DFT results

B2Ir5Mg2Ti (P4/mbm, No. 127), Ir-193 Mossbauer data | r²SCAN | mean IS (vs. metallic Ir): 0.02 mm/s
CuIr6Rh5 (Immm, No. 71), Ir-193 Mossbauer data | r²SCAN | mean IS (vs. metallic Ir): 0.42 mm/s
CrFe2Ir3 (Cmmm, No. 65), Ir-193 Mossbauer data | r²SCAN | mean IS (vs. metallic Ir): 0.67 mm/s
Ir3ScZr2 (P-3m1, No. 164), Ir-193 Mossbauer data | r²SCAN | mean IS (vs. metallic Ir): 1.45 mm/s